DFT results

With r²SCAN, we obtain for AlNb3O6 (space group R-3) a net spin moment of 0.00 μB per atom.
With r2SCAN+rVV10, we obtain for PdZrF8 (space group Pc) a net spin moment of 0.00 μB per atom.
Calculations on tetragonal AsGa$_5$Sc (space group P4/mmm, #123) with r²SCAN yield a net spin moment of 0.00 μB per atom.
With r2SCAN+U, we obtain for triclinic MnO$_6$Y$_3$ (space group P$\bar{1}$, #2) a net spin moment of 0.00 μB per atom.
Calculations on AuZn2Bi (space group P21/m) with r2SCAN+rVV10 yield a net spin moment of 0.00 μB per atom.
Calculations on orthorhombic HfNa$_3$O$_5$Tb (space group Fddd, #70) with r²SCAN (remark: 4f moments left out) yield a net spin moment of 0.00 μB per atom.
Calculations on Mn2TeCl2 (space group P63/mmc) with r2SCAN+rVV10 yield a net spin moment of 0.00 μB per atom.
With r²SCAN, we obtain for hexagonal Fe$_{17}$Hf$_2$ (space group P6$_3$/mmc, #194) a net spin moment of 2.22 μB per atom.